[r²SCAN, against HSE06's band edges] Br2ClK3 in I4/mmm, tetragonal, H_i: H_i donor level below the CBM = 2.24 eV, E_A − E_V = 3.72 eV, depth of the defect's deepest level from the nearer band edge = 2.24 eV